According to r2SCAN-D4/SMD//B3LYP-D4, the aqueous cleavage of the B-O bond of B(OH)F-OSi(OH)3 (a cluster model of borosilicate glass) by HO2⁻ (keeping its O-O bond) (3 additional explicit water molecules, 1 M etchant, associative mechanism) (remark: this method missed its lab check) has a Gibbs free energy barrier at 25 °C (largest rise from the reactants or any preceding minimum) of 77.8 kJ mol⁻¹ and a common logarithm of the transition-state theory (TST) rate per bond per second in 1 molar etchant at 25 °C of -0.8.